Calculations on zinc blende BN (-2.4% uniaxial strain along [110]) with WC yield a hole mass (harmonic mean over directions) of 0.537 m_e.